| compound | space group | system | functional | remark | result |
|---|---|---|---|---|---|
| TaRh | Pmma | - | PBEsol | - | volume 15.4 Å³/atom |
| Ca2Pd2TeSeO12 | C2 | - | HSE06 | - | lattice constant a 11.32 Å; lattice constant b 8.758 Å; lattice constant c 5.046 Å; density 5.126 g/cm³; mean distance to the nearest neighbour 1.923 Å; β of the conventional cell 116.4 ° |
| Al2O | I41/amd | - | PBEsol | - | energy of formation -1.16 eV/atom |
| SrSn3Ti4O12 | Amm2 | pressurized to 12 GPa | PBEsol | - | theoretical band gap 0.72 eV |
| Mg3S2Te | P-3m1 | - | PBEsol | doubtful: the gap is so narrow that the bands may be crossed or inverted | theoretical band gap 0.12 eV |
| ScPtPdCu | Pmmm | - | PBEsol | - | theoretical band gap 0.00 eV |
| Tl2SnF6 | Fm-3m | - | vdW-DF-cx | - | theoretical smallest direct gap 4.493 eV |
| Al2GaP2As | I4mm | +0.5% biaxial strain in the (110) plane | MS-PBEl | - | volume 17.2 Å³/atom |